Relaxed structures from a DFT study of Al(C2H5)3 adsorbed on Al/Sc-terminated Al3Sc(111) precovered with 2.5 (MeCp) per nm²

They can include metastable forms and reference structures, such as a clean host or a free molecule. Learned potentials proposed many of the starting structures, and made any amorphous part.

A slab (Al85C36H50Sc28), relaxed in rev-vdW-DF2 with the first 56 atoms held:
199
Lattice="15.3199 0 0 -7.66 13.2674 0 0 0 27.5" pbc="T T F"
Sc 0 0 6
Al 7.66 0 6
Al 2.736 0.948 6
Al 10.396 0.948 6
Sc 5.471 1.895 6
Al 13.131 1.895 6
Al 0.547 2.843 6
Al 8.207 2.843 6
Al 3.283 3.791 6
Sc 10.943 3.791 6
Al -1.641 4.738 6
Al 6.019 4.738 6
Sc 1.094 5.686 6
Al 8.754 5.686 6
Al -3.83 6.634 6
Al 3.83 6.634 6
Al -1.094 7.581 6
Sc 6.566 7.581 6
Al 1.641 8.529 6
Al 9.301 8.529 6
Sc -3.283 9.477 6
Al 4.377 9.477 6
Al -0.547 10.424 6
Al 7.113 10.424 6
Al -5.471 11.372 6
Sc 2.189 11.372 6
Al -2.736 12.32 6
Al 4.924 12.32 6
Al 6.019 0.316 8.364
Al 13.678 0.316 8.364
Al 1.094 1.264 8.364
Sc 8.754 1.264 8.364
Al 3.83 2.211 8.364
Al 11.49 2.211 8.364
Sc -1.094 3.159 8.364
Al 6.566 3.159 8.364
Al 1.641 4.107 8.364
Al 9.301 4.107 8.364
Sc 4.377 5.054 8.364
Al 12.037 5.054 8.364
Al -0.547 6.002 8.364
Al 7.113 6.002 8.364
Al 2.189 6.95 8.364
Sc 9.848 6.95 8.364
Al -2.736 7.897 8.364
Al 4.924 7.897 8.364
Sc 0 8.845 8.364
Al 7.66 8.845 8.364
Al -4.924 9.793 8.364
Al 2.736 9.793 8.364
Al -2.189 10.74 8.364
Sc 5.471 10.74 8.364
Al 0.547 11.688 8.364
Al 8.207 11.688 8.364
Sc -4.377 12.636 8.364
Al 3.283 12.636 8.364
Sc 12.039 0.635 10.732
Sc 2.177 2.53 10.686
Sc 7.676 4.436 10.7
Sc -2.195 6.316 10.701
Al 5.465 6.281 10.73
Al 8.246 7.263 10.748
Sc 3.284 8.188 10.717
Sc 8.762 10.127 10.736
Sc -1.086 11.99 10.696
Al -0.542 1.574 10.824
Al 7.085 1.601 10.768
Al 9.821 2.502 10.759
Al 4.939 3.451 10.792
Al 12.623 3.482 10.751
Al 0.01 4.449 10.816
Al 2.736 5.348 10.843
Al 10.383 5.412 10.761
Al 0.543 7.254 10.824
Al -4.372 8.23 10.825
Al -1.676 9.148 10.793
Al 5.993 9.204 10.761
Al 1.114 10.127 10.794
Al 3.803 11.044 10.805
Al 6.563 12.007 10.834
Al -6.024 12.987 10.825
Al 4.395 0.663 10.852
Al -3.812 11.075 10.856
Al 1.638 12.954 10.856
Sc 6.567 7.568 13.041
Al -0.577 10.34 13.011
Al 7.573 0.153 13.051
Al 13.111 2.011 13.116
Al 8.254 2.831 13.109
Al 0.519 2.897 13.057
Al 3.396 3.721 13.103
Sc 10.936 3.808 13.07
Al 6.003 4.778 13.108
Al 3.946 6.59 13.081
Al 11.439 6.601 13.138
Al -1.078 7.606 13.114
Al 9.247 8.442 13.136
Al 1.583 8.58 13.056
Al 7.055 10.367 13.129
Al -5.445 11.508 13.076
Al 4.859 12.208 13.077
Al 2.835 0.987 13.211
Al 10.383 1.026 13.156
Al -1.651 4.722 13.186
Al 4.398 9.464 13.198
Al -2.707 12.476 13.16
Al 8.754 5.694 13.267
Sc 15.242 0.007 13.56
Sc 1.164 5.716 13.627
Sc -3.339 9.504 13.604
Sc 2.103 11.401 13.645
Sc 5.566 2.021 14.171
H -0.529 11.531 15.492
H 8.707 0.448 15.616
C 14.151 0.962 15.617
C 2.702 5.747 15.627
H 3.787 5.681 15.578
H 2.395 7.946 15.632
C 0.551 11.532 15.604
H 13.406 1.758 15.653
H 10.03 3.252 15.73
H 6.685 4.503 15.661
C 1.958 6.954 15.672
C -4.354 10.43 15.711
H -5.137 11.178 15.721
H 5.242 12.368 15.718
C 1.374 12.686 15.675
C 6.221 12.833 15.683
C 0.238 1.124 15.762
H 0.771 2.066 15.829
H -2.243 6.505 15.754
C -4.538 9.024 15.807
C -2.961 10.693 15.786
H -2.513 11.682 15.84
H 8.227 2.296 15.893
H -1.47 4.279 15.931
C 1.798 4.674 15.868
H 9.833 8.497 15.9
C -2.291 9.448 15.921
H 8.345 10.144 15.864
C 1.369 10.405 15.893
C 7.438 12.131 15.898
C -6.847 13.106 15.923
C 6.36 3.524 16.024
H 2.079 3.63 15.982
C 0.603 6.62 15.954
C -3.264 8.41 15.951
H 1.01 9.388 16.017
H 4.295 9.376 15.989
C 2.687 12.265 15.997
C 7.156 2.336 16.065
C 0.504 5.212 16.114
H 6.211 6.629 16.129
H -0.202 7.328 16.136
H -1.226 9.319 16.089
H 6.598 10.158 16.102
H -5.8 12.925 16.139
H 11.365 6.394 16.212
C 2.688 10.852 16.164
H 3.504 12.944 16.227
C -3.039 6.986 16.342
C 7.524 10.699 16.334
C 5.027 3.156 16.378
H 9.196 5.51 16.37
C 6.314 1.265 16.459
H 4.193 3.838 16.505
H 11.381 4.141 16.456
H 6.635 0.248 16.674
C 5.006 1.775 16.677
C 10.381 3.72 16.673
C -0.668 4.456 16.67
C 3.799 10.023 16.736
H 2.901 1.474 17.036
H 7.558 7.385 16.997
H -3.795 13.238 17.016
H -0.355 3.477 17.054
C 6.528 7.009 17.122
C 9.382 4.771 17.177
H 4.573 10.662 17.182
C 3.87 1.032 17.302
H 5.888 7.883 17.338
H 10.531 2.895 17.389
H -2.753 6.925 17.407
H 7.678 10.647 17.427
H -1.116 5.013 17.506
H 3.415 9.363 17.53
Al 7.612 4.317 17.994
H 9.865 5.366 17.982
C 6.446 5.925 18.208
H 5.396 5.603 18.339
H 3.957 1.07 18.401
H 8.591 1.248 18.41
H 6.432 2.397 19.196
H 6.723 6.378 19.181
C 7.424 2.866 19.336
C 8.511 1.78 19.372
H 9.504 2.21 19.581
H 8.324 1.015 20.145
H 7.363 3.354 20.328

A slab (Al85C36H50Sc28), relaxed in rev-vdW-DF2 with the first 56 atoms held:
199
Lattice="15.3199 0 0 -7.66 13.2674 0 0 0 27.5" pbc="T T F"
Sc 0 0 6
Al 7.66 0 6
Al 2.736 0.948 6
Al 10.396 0.948 6
Sc 5.471 1.895 6
Al 13.131 1.895 6
Al 0.547 2.843 6
Al 8.207 2.843 6
Al 3.283 3.791 6
Sc 10.943 3.791 6
Al -1.641 4.738 6
Al 6.019 4.738 6
Sc 1.094 5.686 6
Al 8.754 5.686 6
Al -3.83 6.634 6
Al 3.83 6.634 6
Al -1.094 7.581 6
Sc 6.566 7.581 6
Al 1.641 8.529 6
Al 9.301 8.529 6
Sc -3.283 9.477 6
Al 4.377 9.477 6
Al -0.547 10.424 6
Al 7.113 10.424 6
Al -5.471 11.372 6
Sc 2.189 11.372 6
Al -2.736 12.32 6
Al 4.924 12.32 6
Al 6.019 0.316 8.364
Al 13.678 0.316 8.364
Al 1.094 1.264 8.364
Sc 8.754 1.264 8.364
Al 3.83 2.211 8.364
Al 11.49 2.211 8.364
Sc -1.094 3.159 8.364
Al 6.566 3.159 8.364
Al 1.641 4.107 8.364
Al 9.301 4.107 8.364
Sc 4.377 5.054 8.364
Al 12.037 5.054 8.364
Al -0.547 6.002 8.364
Al 7.113 6.002 8.364
Al 2.189 6.95 8.364
Sc 9.848 6.95 8.364
Al -2.736 7.897 8.364
Al 4.924 7.897 8.364
Sc 0 8.845 8.364
Al 7.66 8.845 8.364
Al -4.924 9.793 8.364
Al 2.736 9.793 8.364
Al -2.189 10.74 8.364
Sc 5.471 10.74 8.364
Al 0.547 11.688 8.364
Al 8.207 11.688 8.364
Sc -4.377 12.636 8.364
Al 3.283 12.636 8.364
Sc 12.009 0.63 10.722
Sc 2.178 2.533 10.705
Al 9.806 2.525 10.742
Sc 7.673 4.451 10.69
Sc -2.192 6.314 10.725
Sc 3.293 8.198 10.698
Al 6.001 9.197 10.747
Sc 8.761 10.137 10.73
Sc -1.085 11.991 10.687
Al -0.556 1.544 10.797
Al 7.082 1.61 10.762
Al 4.943 3.455 10.81
Al 12.618 3.458 10.763
Al 0.005 4.431 10.827
Al 2.74 5.351 10.842
Al 10.383 5.409 10.763
Al 5.445 6.265 10.759
Al 0.567 7.252 10.807
Al 8.253 7.273 10.761
Al -4.372 8.233 10.844
Al -1.671 9.16 10.79
Al 1.117 10.114 10.809
Al -3.791 11.054 10.823
Al 3.821 11.053 10.816
Al 6.57 12.013 10.819
Al 1.617 12.954 10.839
Al 4.407 0.651 10.857
Al -6.007 12.982 10.863
Al 7.52 0.158 13.048
Al 0.463 2.797 13.03
Al -1.031 7.623 13.041
Sc 6.557 7.566 13.034
Al -0.546 10.364 13.014
Al 10.317 1.053 13.084
Al 8.185 2.839 13.127
Sc 10.915 3.793 13.085
Al -1.716 4.669 13.127
Al 3.891 6.6 13.132
Al 1.613 8.541 13.109
Al 7.035 10.35 13.121
Al -5.344 11.425 13.062
Al 4.952 12.253 13.085
Al 2.9 1.019 13.185
Al 13.106 1.93 13.165
Al 3.429 3.738 13.152
Al 6.013 4.741 13.18
Al 11.41 6.578 13.169
Al 9.247 8.486 13.158
Al 4.408 9.454 13.162
Al -2.71 12.435 13.225
Al 8.736 5.699 13.258
Sc 2.176 11.415 13.539
Sc 1.098 5.648 13.574
Sc 7.67 13.239 13.607
Sc -3.297 9.433 13.688
Sc 5.566 1.975 14.38
H 9.246 0.658 15.507
H -0.228 11.925 15.534
C 1.806 12.862 15.548
H -0.473 3.724 15.637
H 8.378 10.841 15.617
C 0.849 11.81 15.594
C 1.65 4.448 15.738
C 0.232 4.549 15.666
C 8.102 11.892 15.661
C -6.325 12.997 15.704
H -5.241 12.956 15.668
H 12.627 1.625 15.833
H 2.226 3.525 15.759
H 11.225 4.355 15.822
H 4.325 5.437 15.841
C -0.111 5.923 15.766
H -1.12 6.317 15.831
H -1.015 8.695 15.821
C -2.065 8.972 15.828
C 3.088 12.291 15.777
C 0.563 0.899 15.928
H 8.209 2.532 15.913
C 2.189 5.754 15.927
C 1.096 6.657 15.917
H -3.127 6.989 15.918
C -3.171 8.077 15.86
H 4.803 9.766 15.902
C -2.578 10.292 15.918
C 1.549 10.608 15.885
C 6.787 12.392 15.868
H 4.004 12.858 15.901
H 10.237 2.883 16.008
H 6.367 4.512 16.01
H 9.448 7.283 16.003
C -4.366 8.836 16.013
C -3.993 10.204 16.017
C 2.929 10.897 16.023
H -1.999 11.208 15.994
H 5.902 11.773 15.985
C 14.516 0.529 16.064
H 0.959 1.896 16.102
H 3.853 7.12 16.097
H 1.179 7.723 16.106
H 1.084 9.647 16.081
C 7.173 2.423 16.228
H 8.896 5.112 16.232
H 8.785 8.923 16.164
H -4.67 11.032 16.204
C 6.196 3.468 16.265
C 3.589 6.082 16.339
C 9.632 8.277 16.434
C 10.583 3.79 16.538
C 6.523 1.211 16.592
C 13.415 1.412 16.577
C 3.963 9.972 16.589
H 7.01 0.253 16.744
C 4.963 2.882 16.662
C 5.17 1.498 16.895
H 13.812 2.382 16.908
H 4.036 3.414 16.855
H 3.512 9.008 16.857
C 9.431 4.639 17.084
H 6.488 6.467 17.057
H -3.381 12.809 17.157
H 11.254 3.439 17.338
H 3.165 0.907 17.444
H 12.923 0.945 17.446
H 3.707 5.95 17.43
H 9.621 8.166 17.533
H 4.391 10.402 17.511
C 4.203 0.565 17.551
H 9.856 5.497 17.641
H 9.19 0.869 18
C 6.666 6.596 18.141
H 7.627 7.124 18.235
Al 7.994 3.888 18.255
H 5.885 7.283 18.51
H 4.419 0.508 18.632
H 5.684 4.807 18.916
C 6.694 5.257 18.895
C 9.336 1.283 19.011
H 10.329 1.762 19.017
H 7.253 1.754 19.439
C 8.227 2.277 19.39
H 9.39 0.423 19.701
H 6.934 5.45 19.959
H 8.398 2.643 20.421

A slab (Al85C36H50Sc28), relaxed in rev-vdW-DF2 with the first 56 atoms held:
199
Lattice="15.3199 0 0 -7.66 13.2674 0 0 0 27.5" pbc="T T F"
Sc 0 0 6
Al 7.66 0 6
Al 2.736 0.948 6
Al 10.396 0.948 6
Sc 5.471 1.895 6
Al 13.131 1.895 6
Al 0.547 2.843 6
Al 8.207 2.843 6
Al 3.283 3.791 6
Sc 10.943 3.791 6
Al -1.641 4.738 6
Al 6.019 4.738 6
Sc 1.094 5.686 6
Al 8.754 5.686 6
Al -3.83 6.634 6
Al 3.83 6.634 6
Al -1.094 7.581 6
Sc 6.566 7.581 6
Al 1.641 8.529 6
Al 9.301 8.529 6
Sc -3.283 9.477 6
Al 4.377 9.477 6
Al -0.547 10.424 6
Al 7.113 10.424 6
Al -5.471 11.372 6
Sc 2.189 11.372 6
Al -2.736 12.32 6
Al 4.924 12.32 6
Al 6.019 0.316 8.364
Al 13.678 0.316 8.364
Al 1.094 1.264 8.364
Sc 8.754 1.264 8.364
Al 3.83 2.211 8.364
Al 11.49 2.211 8.364
Sc -1.094 3.159 8.364
Al 6.566 3.159 8.364
Al 1.641 4.107 8.364
Al 9.301 4.107 8.364
Sc 4.377 5.054 8.364
Al 12.037 5.054 8.364
Al -0.547 6.002 8.364
Al 7.113 6.002 8.364
Al 2.189 6.95 8.364
Sc 9.848 6.95 8.364
Al -2.736 7.897 8.364
Al 4.924 7.897 8.364
Sc 0 8.845 8.364
Al 7.66 8.845 8.364
Al -4.924 9.793 8.364
Al 2.736 9.793 8.364
Al -2.189 10.74 8.364
Sc 5.471 10.74 8.364
Al 0.547 11.688 8.364
Al 8.207 11.688 8.364
Sc -4.377 12.636 8.364
Al 3.283 12.636 8.364
Sc 2.191 2.508 10.702
Sc 7.638 4.432 10.727
Sc -2.216 6.308 10.694
Al 5.429 6.315 10.748
Sc 3.317 8.232 10.685
Al 1.154 10.087 10.735
Sc 8.745 10.111 10.698
Sc -1.078 11.961 10.72
Sc 12.039 0.638 10.76
Al 4.421 0.659 10.752
Al -0.53 1.575 10.817
Al 7.117 1.577 10.806
Al 9.853 2.527 10.817
Al 4.901 3.479 10.849
Al 12.57 3.495 10.821
Al 0.025 4.462 10.77
Al 2.716 5.396 10.801
Al 10.389 5.365 10.826
Al 0.578 7.241 10.769
Al 8.259 7.272 10.762
Al -4.373 8.242 10.815
Al -1.654 9.113 10.813
Al 6.017 9.209 10.752
Al -3.825 11.043 10.8
Al 3.877 11.064 10.85
Al 6.569 12.019 10.843
Al -6.031 12.941 10.8
Al 1.636 12.969 10.788
Al 2.817 0.884 12.987
Al 13.198 1.977 13.042
Sc 6.565 7.624 13.039
Al -0.431 10.262 12.952
Al -2.772 12.39 13.034
Al 7.684 0.022 13.099
Al 8.248 2.79 13.067
Al 0.574 3.038 13.085
Al 3.162 3.946 13.106
Al -1.474 4.761 13.112
Al 5.959 4.878 13.096
Al 8.724 5.784 13.133
Al 11.433 6.726 13.076
Al -0.918 7.407 13.091
Al 1.652 8.363 13.124
Al -5.411 11.378 13.063
Al 10.321 0.921 13.155
Al 3.818 6.645 13.247
Al 9.297 8.545 13.227
Al 4.409 9.468 13.211
Al 7.084 10.432 13.168
Sc 2.161 11.326 13.292
Al 4.881 12.289 13.347
Sc 0.048 0.078 13.55
Sc 5.49 1.951 13.557
Sc 10.934 3.861 13.556
Sc -3.159 9.53 13.581
Sc 1.178 5.697 14.52
H 1.542 10.017 15.249
H -0.382 9.3 15.346
H 1.085 11.742 15.253
C -1.445 9.516 15.425
H -1.529 11.752 15.37
C 0.688 1.485 15.546
H 1.056 2.508 15.509
H 4.82 4.409 15.52
C -2.05 10.804 15.49
C 1.488 0.308 15.625
C 5.12 3.367 15.572
H -5.951 10.622 15.596
H 2.572 0.27 15.663
C 14.653 1.104 15.74
H 3.164 2.305 15.698
C 4.245 2.254 15.685
C 11.384 2.772 15.735
C 6.448 2.886 15.726
H -1.992 3.896 15.663
C 12.243 3.903 15.675
H 11.675 1.727 15.778
H 13.812 1.78 15.846
H 7.334 3.505 15.788
C 11.431 5.064 15.752
H 11.791 6.086 15.82
C -2.437 8.568 15.794
C 1.738 10.988 15.758
H 8.398 0.622 15.85
C 5.039 1.102 15.937
C 10.055 3.249 15.88
C 10.072 4.667 15.915
H 9.034 6.566 15.917
H -2.27 7.506 15.92
H 3.869 8.785 15.907
H 6.392 9.107 15.905
C -3.393 10.633 15.915
Al 3.751 11.333 15.896
C -7.029 12.472 15.889
C 6.97 12.969 15.944
C 6.4 1.49 15.994
H 9.191 2.617 16.051
H 7.965 5.187 16.149
C -3.63 9.251 16.143
H -4.086 11.44 16.126
H 4.67 0.107 16.169
H 4.415 6.555 16.18
H 6.105 12.372 16.206
H 9.612 8.58 16.279
C 8.698 11.108 16.317
C 8.967 5.572 16.375
H 7.825 10.462 16.437
C 7.528 0.664 16.527
C 4.356 9.531 16.566
C 0.392 4.819 16.699
C 0.108 6.206 16.667
H -0.877 6.655 16.69
C 1.343 6.909 16.691
H 1.465 7.99 16.714
H -0.456 12.903 16.726
H -0.331 4.011 16.761
C 1.801 4.672 16.757
C 2.397 5.959 16.779
C 5.795 9.11 16.837
H 2.345 3.74 16.886
C -4.777 8.611 16.863
H 12.309 0.357 16.975
C 3.841 6.237 17.067
H 10.801 7.58 17.137
C 1.241 10.866 17.21
C 3.949 12.825 17.248
H 10.62 0.051 17.303
H 5.877 8.096 17.269
H 0.16 10.652 17.267
H -6.101 11.154 17.288
H 7.878 1.082 17.487
H 4.326 5.341 17.481
H 9.028 5.702 17.471
H 3.793 9.47 17.52
H 6.287 9.793 17.546
H 1.756 10.052 17.742
H 3.929 7.044 17.807
H -4.993 9.153 17.796
H 1.423 11.787 17.782
H 5.359 11.866 18.629
C 4.346 12.299 18.639
H 3.668 11.509 18.997
H 4.345 13.097 19.401

A slab (Al85C36H50Sc28), relaxed in rev-vdW-DF2 with the first 56 atoms held:
199
Lattice="15.3199 0 0 -7.66 13.2674 0 0 0 27.5" pbc="T T F"
Sc 0 0 6
Al 7.66 0 6
Al 2.736 0.948 6
Al 10.396 0.948 6
Sc 5.471 1.895 6
Al 13.131 1.895 6
Al 0.547 2.843 6
Al 8.207 2.843 6
Al 3.283 3.791 6
Sc 10.943 3.791 6
Al -1.641 4.738 6
Al 6.019 4.738 6
Sc 1.094 5.686 6
Al 8.754 5.686 6
Al -3.83 6.634 6
Al 3.83 6.634 6
Al -1.094 7.581 6
Sc 6.566 7.581 6
Al 1.641 8.529 6
Al 9.301 8.529 6
Sc -3.283 9.477 6
Al 4.377 9.477 6
Al -0.547 10.424 6
Al 7.113 10.424 6
Al -5.471 11.372 6
Sc 2.189 11.372 6
Al -2.736 12.32 6
Al 4.924 12.32 6
Al 6.019 0.316 8.364
Al 13.678 0.316 8.364
Al 1.094 1.264 8.364
Sc 8.754 1.264 8.364
Al 3.83 2.211 8.364
Al 11.49 2.211 8.364
Sc -1.094 3.159 8.364
Al 6.566 3.159 8.364
Al 1.641 4.107 8.364
Al 9.301 4.107 8.364
Sc 4.377 5.054 8.364
Al 12.037 5.054 8.364
Al -0.547 6.002 8.364
Al 7.113 6.002 8.364
Al 2.189 6.95 8.364
Sc 9.848 6.95 8.364
Al -2.736 7.897 8.364
Al 4.924 7.897 8.364
Sc 0 8.845 8.364
Al 7.66 8.845 8.364
Al -4.924 9.793 8.364
Al 2.736 9.793 8.364
Al -2.189 10.74 8.364
Sc 5.471 10.74 8.364
Al 0.547 11.688 8.364
Al 8.207 11.688 8.364
Sc -4.377 12.636 8.364
Al 3.283 12.636 8.364
Sc 12.036 0.635 10.733
Sc 2.176 2.53 10.688
Sc 7.678 4.439 10.696
Sc -2.194 6.316 10.7
Al 5.468 6.281 10.73
Sc 3.283 8.186 10.716
Sc 8.761 10.127 10.739
Sc -1.087 11.989 10.697
Al 4.397 0.664 10.846
Al -0.544 1.573 10.826
Al 7.085 1.602 10.766
Al 9.82 2.508 10.756
Al 4.941 3.451 10.79
Al 12.624 3.481 10.755
Al 0.011 4.449 10.815
Al 2.738 5.346 10.844
Al 10.385 5.414 10.762
Al 0.543 7.255 10.824
Al 8.249 7.265 10.751
Al -4.371 8.231 10.827
Al -1.673 9.149 10.798
Al 5.993 9.205 10.761
Al 1.115 10.128 10.792
Al 3.805 11.045 10.806
Al 6.562 12.007 10.831
Al -6.025 12.986 10.825
Al -3.811 11.074 10.854
Al 1.635 12.956 10.855
Sc 6.57 7.569 13.044
Al -0.564 10.344 13.017
Al 7.564 0.158 13.055
Al 10.376 1.039 13.142
Al 13.108 2.007 13.123
Al 8.245 2.835 13.11
Al 0.515 2.898 13.055
Al 3.405 3.714 13.106
Sc 10.936 3.812 13.072
Al 6.007 4.77 13.111
Al 3.952 6.587 13.077
Al 11.443 6.606 13.143
Al -1.075 7.604 13.111
Al 9.254 8.448 13.144
Al 1.584 8.585 13.057
Al 7.047 10.368 13.131
Al -5.437 11.506 13.074
Al 4.872 12.211 13.076
Al 2.849 0.989 13.204
Al -1.649 4.723 13.189
Al 4.396 9.46 13.191
Al -2.704 12.484 13.159
Al 8.757 5.698 13.265
Sc 15.251 0.007 13.562
Sc 1.17 5.716 13.62
Sc -3.328 9.51 13.606
Sc 2.114 11.41 13.634
Sc 5.571 2.024 14.216
H -0.467 11.563 15.546
H 8.757 0.493 15.586
C 14.176 0.927 15.643
H 3.802 5.683 15.564
C 2.717 5.753 15.614
H 2.411 7.952 15.606
C 0.614 11.574 15.632
C 0.259 1.149 15.744
H 13.4 1.692 15.684
H 10.027 3.301 15.72
H 6.684 4.514 15.674
C 1.974 6.96 15.656
H 8.306 10.101 15.65
C -4.304 10.455 15.724
H -5.083 11.207 15.738
C 1.432 12.734 15.654
C 6.307 12.789 15.733
H 0.753 2.113 15.792
H -2.222 6.514 15.75
C -4.494 9.05 15.829
C -2.909 10.71 15.775
H -2.457 11.698 15.821
H 5.35 12.282 15.8
H 8.243 2.322 15.912
H -1.441 4.261 15.933
C 1.813 4.681 15.863
C 0.62 6.628 15.947
H 9.875 8.529 15.935
C -2.243 9.461 15.906
H 4.621 9.774 15.924
C 1.447 10.46 15.927
C 7.556 12.141 15.92
C 2.76 12.328 15.94
C -6.768 13.157 15.899
H 2.096 3.637 15.982
C -3.222 8.43 15.955
C 7.173 2.355 16.094
C 6.37 3.538 16.052
C 0.521 5.22 16.114
H 6.231 6.647 16.082
H -0.183 7.338 16.129
H -1.175 9.327 16.059
H 1.101 9.442 16.083
C 2.771 10.918 16.145
H -5.709 13.021 16.082
H 3.58 13.017 16.127
H 11.391 6.422 16.232
C -3.004 7.004 16.348
C 5.042 3.163 16.421
H 9.203 5.555 16.368
C 7.72 10.713 16.353
C 6.343 1.281 16.502
H 4.204 3.839 16.549
H 11.385 4.177 16.453
H 6.742 10.225 16.452
H 6.674 0.268 16.719
C 5.034 1.784 16.729
C 10.381 3.761 16.666
C -0.65 4.466 16.675
C 3.902 10.102 16.696
H 7.565 7.429 16.946
H 2.934 1.483 17.129
H -0.328 3.5 17.087
C 6.537 7.049 17.07
H -3.763 13.245 17.085
C 9.388 4.816 17.175
H 3.524 9.196 17.192
H 5.889 7.923 17.262
H 8.226 10.663 17.332
C 3.909 1.039 17.373
H 10.524 2.931 17.376
H -2.704 6.943 17.409
H 4.465 10.679 17.447
H -1.112 5.037 17.494
Al 7.617 4.375 17.999
H 9.876 5.408 17.978
C 6.451 5.988 18.179
H 5.401 5.669 18.311
H 4.019 1.074 18.47
H 8.606 1.319 18.475
H 6.725 6.461 19.143
H 6.441 2.473 19.232
C 8.524 1.872 19.425
C 7.43 2.95 19.367
H 9.514 2.312 19.624
H 8.342 1.124 20.215
H 7.362 3.455 20.35

A slab (Al85C36H50Sc28), relaxed in rev-vdW-DF2 with the first 56 atoms held:
199
Lattice="15.3199 0 0 -7.66 13.2674 0 0 0 27.5" pbc="T T F"
Sc 0 0 6
Al 7.66 0 6
Al 2.736 0.948 6
Al 10.396 0.948 6
Sc 5.471 1.895 6
Al 13.131 1.895 6
Al 0.547 2.843 6
Al 8.207 2.843 6
Al 3.283 3.791 6
Sc 10.943 3.791 6
Al -1.641 4.738 6
Al 6.019 4.738 6
Sc 1.094 5.686 6
Al 8.754 5.686 6
Al -3.83 6.634 6
Al 3.83 6.634 6
Al -1.094 7.581 6
Sc 6.566 7.581 6
Al 1.641 8.529 6
Al 9.301 8.529 6
Sc -3.283 9.477 6
Al 4.377 9.477 6
Al -0.547 10.424 6
Al 7.113 10.424 6
Al -5.471 11.372 6
Sc 2.189 11.372 6
Al -2.736 12.32 6
Al 4.924 12.32 6
Al 6.019 0.316 8.364
Al 13.678 0.316 8.364
Al 1.094 1.264 8.364
Sc 8.754 1.264 8.364
Al 3.83 2.211 8.364
Al 11.49 2.211 8.364
Sc -1.094 3.159 8.364
Al 6.566 3.159 8.364
Al 1.641 4.107 8.364
Al 9.301 4.107 8.364
Sc 4.377 5.054 8.364
Al 12.037 5.054 8.364
Al -0.547 6.002 8.364
Al 7.113 6.002 8.364
Al 2.189 6.95 8.364
Sc 9.848 6.95 8.364
Al -2.736 7.897 8.364
Al 4.924 7.897 8.364
Sc 0 8.845 8.364
Al 7.66 8.845 8.364
Al -4.924 9.793 8.364
Al 2.736 9.793 8.364
Al -2.189 10.74 8.364
Sc 5.471 10.74 8.364
Al 0.547 11.688 8.364
Al 8.207 11.688 8.364
Sc -4.377 12.636 8.364
Al 3.283 12.636 8.364
Sc 12.041 0.631 10.712
Sc 2.201 2.507 10.732
Sc 7.681 4.444 10.737
Sc -2.181 6.315 10.679
Al 8.254 7.287 10.739
Sc 3.271 8.22 10.728
Al 5.997 9.198 10.744
Sc 8.734 10.109 10.684
Sc -1.074 12.018 10.691
Al 1.639 12.992 10.75
Al 4.406 0.615 10.834
Al -0.544 1.568 10.821
Al 7.101 1.588 10.806
Al 9.858 2.537 10.826
Al 4.946 3.462 10.826
Al 12.568 3.487 10.794
Al 0.027 4.456 10.8
Al 2.734 5.381 10.832
Al 10.418 5.389 10.837
Al 5.441 6.284 10.765
Al -4.361 8.26 10.792
Al 1.047 10.079 10.769
Al -3.828 11.028 10.783
Al 3.864 11.048 10.753
Al 6.571 12.016 10.822
Al -6.035 12.919 10.814
Al 0.532 7.271 10.865
Al -1.667 9.182 10.851
Al 2.755 0.819 13.042
Al 0.495 2.901 13.047
Sc 6.573 7.606 13.03
Sc 2.185 11.372 13.04
Al 13.125 1.986 13.069
Al 8.19 2.76 13.083
Al 3.348 3.847 13.098
Al -1.613 4.715 13.05
Al 8.752 5.843 13.094
Al 3.92 6.625 13.143
Al -3.809 6.812 13.06
Al 1.58 8.622 13.149
Al 7.06 10.388 13.117
Al -5.391 11.306 13.131
Al -2.779 12.145 13.074
Al 0.089 13.256 13.11
Al 10.379 0.91 13.164
Al 6.016 4.791 13.182
Al -1.164 7.683 13.167
Al 9.308 8.555 13.222
Al 4.383 9.493 13.237
Al 4.874 12.252 13.156
Al -0.569 10.434 13.261
Sc 10.887 3.828 13.546
Sc 15.298 -0.001 13.586
Sc 5.448 1.858 13.61
Sc 1.126 5.743 13.656
Sc -3.296 9.468 14.28
C 10.038 5.08 15.532
H 9.449 5.996 15.52
H 3.584 0.191 15.639
H -1.476 12.742 15.594
C 5.8 0.49 15.655
C 4.43 0.871 15.676
C -0.467 1.254 15.718
H -0.81 2.284 15.714
C 9.499 3.775 15.702
C 11.454 4.983 15.667
H -3.169 5.816 15.691
C 14.031 0.096 15.792
C 0.885 0.827 15.77
H 1.757 1.472 15.823
H 8.44 3.554 15.779
H 12.946 0.081 15.86
H 9.797 0.83 15.902
C 6.575 1.658 15.9
C 4.375 2.269 15.919
C 11.765 3.625 15.943
C 1.109 4.59 15.875
H 6.539 4.781 15.873
C 2.301 5.362 15.89
C 0.009 5.491 15.881
C 1.954 6.739 15.939
C 0.534 6.811 15.899
C 7.207 12.219 15.942
C -6.77 12.678 15.896
H 7.651 1.659 16.047
C 10.562 2.874 15.991
H 1.048 3.509 15.952
H 3.317 4.983 15.967
H -1.04 5.216 15.954
H -0.035 7.732 15.983
H 3.898 7.702 15.953
H 2.524 8.832 15.957
H 7.394 10.055 16.028
H 5.721 10.653 16.028
H -5.888 12.062 16.048
H 3.471 2.85 16.087
C 5.699 2.761 16.09
H 12.749 3.237 16.194
H 10.629 7.496 16.16
H -0.139 10.022 16.216
C 2.873 7.856 16.328
H -5.613 10.007 16.346
C -4.089 8.376 16.366
C -4.567 9.718 16.389
C 6.741 10.867 16.382
C 10.405 1.49 16.543
H -2.009 7.558 16.528
C -2.663 8.423 16.469
C -3.448 10.569 16.549
C 6.063 4.119 16.619
C -2.267 9.777 16.619
H 11.38 1.009 16.692
H 8.388 7.752 16.664
H -3.477 11.646 16.693
H 5.17 4.646 16.985
C -0.894 10.261 16.982
H -0.885 11.35 17.13
H 2.928 7.918 17.429
H 9.912 1.54 17.529
H 6.761 4.03 17.467
H 6.73 10.825 17.486
H 7.13 7.037 17.681
C 8.087 7.59 17.716
H -0.568 9.797 17.928
H 9.332 5.85 18.12
H 7.868 8.585 18.134
H -2.801 5.728 18.221
C 9.171 6.866 18.526
H -1.069 7.567 18.674
H -5.741 10.698 18.74
Al -4.359 7.715 18.8
C -2.887 6.405 19.091
H -3.351 10.023 19.341
C -1.504 6.952 19.478
H 8.791 6.698 19.555
H -0.773 6.155 19.696
C -4.22 9.463 19.733
C -5.461 10.369 19.754
H -3.253 5.746 19.905
H 8.983 9.848 20.172
H -1.559 7.596 20.37
H -5.312 11.282 20.356
H -3.937 9.213 20.776
